Simulation summary

adsorbate-free W(110), surface W atom (bonded to 10 W, and to Si of the adsorbate; 0.1 Å above the adsorbate-free surface's top heavy atom) beside reacted SiH2I2 (split into SiH2 (on W) and 2 × I (on W)), surface coverage 0.88 nm⁻²
functional: RPBE ΔSCF on r²SCAN+rVV10 geometries
remark: its lab check passed, but had no case like this; other products may be lower
E_B(W 4f7/2) (E_F = 0, calibrated to one experimental line): 31.16 eV
binding energy offset of the tungsten 4f7/2 photoemission peak from the substrate's own peak: -0.23 eV